Formula	Space group	Case	Theory	Remark	Result
tetragonal MoRu₃Cu₂ intermetallic	P4/mmm	constrained to the MoPt₃Cu₂ lattice	r²SCAN	-	mean NN distance 2.665 Å; mean Ru-site bond distance (CN = 12) 2.708 Å
monoclinic S₅Sn₃Te	Cm	constrained to the W₃S₅Te lattice	rVV10	-	mean NN distance 2.477 Å; mean Sn-site bond distance (CN = 6) 2.760 Å
lonsdaleite germanium	-	+1.5% shear, axes [0001] and [112̄0]	r²SCAN	-	mean NN distance 2.448 Å; shortest Ge–X distance (X in the first shell) 2.448 Å; maximum first-shell bond length around germanium 2.469 Å
orthorhombic CGeSi₂	Pmn2₁	under uniaxial strain of +2.4% in the [010] direction, other dimensions fixed	r²SCAN	-	mean NN distance 2.044 Å; shortest Si–X distance (X in the first shell) 1.938 Å; maximum first-shell bond length around silicon 2.017 Å
LaRhAs	I41md	-2.25% biaxial strain in the (001) plane, other dimensions held	r²SCAN	-	mean NN distance 2.669 Å; shortest Rh–X distance (X in the first shell) 2.428 Å; maximum first-shell bond length around rhodium 2.444 Å
cubic BN (boron nitride)	F4̄3m	under uniaxial strain of +2% in the [001] direction, other dimensions fixed	r²SCAN	-	mean NN distance 1.574 Å; shortest B–X distance (X in the first shell) 1.574 Å; maximum first-shell bond length around boron 1.574 Å
rhombohedral sodium platinum sulfide (NaPt₂S₃)	R3̄m	constrained to the NaPt₂Se₃ lattice	HSE06	-	mean NN distance 2.513 Å; mean S-site bond distance (CN = 3) 2.383 Å
tetragonal cesium actinium fluoride (CsAcF₄)	P4/mmm	under uniaxial strain of +3% in the [001] direction, other dimensions fixed	r²SCAN	-	mean NN distance 2.628 Å; shortest F–X distance (X in the first shell) 2.539 Å; maximum first-shell bond length around fluorine 3.073 Å
tetragonal La₂CdCu intermetallic	P4/mmm	constrained to the La₂AgCu lattice	r²SCAN	-	mean NN distance 3.169 Å; mean Cd-site bond distance (CN = 14) 3.516 Å
rhombohedral NiTe (nickel(II) telluride)	R3m	constrained to the PdTe lattice	r²SCAN	-	mean NN distance 2.610 Å; mean Ni-site bond distance (CN = 7) 2.687 Å
Zr2Nb2VN5	P3m1	on the lattice of Ta2Nb2VN5	r²SCAN	-	mean NN distance 2.169 Å; mean Zr-site bond distance (CN = 6) 2.265 Å
LaRuRh2B	P4/mmm	on the lattice of ScRuRh2B	r²SCAN	-	mean NN distance 2.210 Å; mean La-site bond distance (CN = 12) 2.892 Å
cubic WRu intermetallic	Pm3̄m	constrained to the TiRu lattice	PBEsol	-	mean NN distance 2.639 Å; mean W-site bond distance (CN = 8) 2.639 Å
tetragonal ZnNbPt₂ intermetallic	P4/mmm	constrained to the MgNbPt₂ lattice	r²SCAN	-	mean NN distance 2.764 Å; mean Zn-site bond distance (CN = 12) 2.784 Å
PdGa2S4	C2/m	on the lattice of FeGa2S4	rVV10	-	mean NN distance 2.310 Å; mean Pd-site bond distance (CN = 6) 2.463 Å
orthorhombic barium calcium oxide (Ba₃Ca₄O₇)	Immm	constrained to the Ba₃Sr₄O₇ lattice	r²SCAN	-	mean NN distance 2.517 Å; mean Ca-site bond distance (CN = 6) 2.632 Å
orthorhombic AgCuZn₂ intermetallic	Pmmn	constrained to the PdCuZn₂ lattice	r²SCAN	-	mean NN distance 2.571 Å; mean Ag-site bond distance (CN = 12) 2.667 Å
TaPd5	Cmmm	+2.4% biaxial strain in the (010) plane, other dimensions held	r²SCAN	-	mean NN distance 2.743 Å; shortest Ta–X distance (X in the first shell) 2.731 Å; maximum first-shell bond length around tantalum 2.865 Å
Zr2S3Te	P3m1	on the lattice of Sn2S3Te	rVV10	-	mean NN distance 2.656 Å; mean Zr-site bond distance (CN = 6) 2.689 Å
Pt5Pd	Cmmm	+4.5% shear strain between [001] and [100]	r²SCAN	-	mean NN distance 2.718 Å; shortest Pt–X distance (X in the first shell) 2.718 Å; maximum first-shell bond length around platinum 2.843 Å
cubic CsRbKBi intermetallic	F4̄3m	constrained to the CsRbKSb lattice	r²SCAN	-	mean NN distance 3.807 Å; mean Bi-site bond distance (CN = 8) 3.807 Å
monoclinic AlZn intermetallic	Cm	constrained to the AlCu lattice	r²SCAN	-	mean NN distance 2.568 Å; mean Zn-site bond distance (CN = 12) 2.647 Å
tetragonal AsGaS₄	I4̄	constrained to the InAsS₄ lattice	r²SCAN	-	mean NN distance 2.213 Å; mean Ga-site bond distance (CN = 4) 2.306 Å
triclinic cesium tin gallium fluoride (CsSnGaF₆)	P1	[001] axis strained uniaxially by -1.2%	PBEsol	doubtful	mean NN distance 2.055 Å; shortest F–X distance (X in the first shell) 1.847 Å